Calculated properties

| compound | space group | system | theory | remark | result |
|---|---|---|---|---|---|
| Zr4CN3 | Pm-3m, no. 221 | - | r2SCAN | - | heat of formation -1.7 eV atom⁻¹ |
| Cu2ZnSiTeS3 | Cm | (010) surface | RPBE | on (010), next to S and Zn | dissociative adsorption barrier of gas-phase H2 (RPBE) 1.077 eV; H2 dissociation TS energy (RPBE) 1.08 eV |
| barium iron tungsten oxide Ba3Fe2WO9 | P63mc, no. 186 | - | r2SCAN | - | largest local moment 3.73 Bohr magnetons; magnetic polarization J 0.00 T; E(lowest non-FM order) − E(FM) -296 meV per magnetic atom |
| SbSe2 | C2/m | - | the study of doping limits (r2SCAN+rVV10, against HSE06's band edges) | - | n-type Fermi-level pinning position below the conduction band edge 0.51 eV; VBM-referenced Fermi energy at the hole-doping limit -0.38 eV; larger of the n-type and p-type doping limits 0.51 eV |
| cadmium zinc selenide CdZn3Se4 | I-42m, no. 121 | - | a fit to the RPA's screening (on r2SCAN's bands) | - | range-separation parameter of the model dielectric function 1.21 Å⁻¹ |
| zirconium tin oxide ZrSn15O32 | Fmmm, no. 69 | (010)-oriented surface | r2SCAN | - | surface energy 1.4 J/m^2 |
| Tm2GeTe(10-14) surface | R-3m, no. 166 | - | RPBE | - | RPBE molecular adsorption energy of N2 -0.22 eV |
| SrMnP2O7 | P21/c | - | r2SCAN+U | - | mean atomic volume 13 Å3/atom |
| MgCd3S4 | Pmn21 | (210) surface | r2SCAN | - | surface energy 0.5 J/m^2 |
| cesium lithium zinc telluride CsLiZnTe2 | I-4m2, no. 119 | - | r2SCAN+rVV10 | - | shear modulus 16 GPa; E 40 GPa |
| Au-Be compound AuBe2 | Fd-3m, no. 227 | - | r2SCAN+rVV10 | - | bulk modulus B 164 GPa |
| Li-Pd-Cu compound Li3PdCu3 | P63/m, no. 176 | - | r2SCAN | - | D_calc 5.97 g/cm^3; E_compound − E_competing phases 41 meV/atom; cohesion energy 3.06 eV atom⁻¹; electronic DOS g(EF) 0.28 per eV per atom |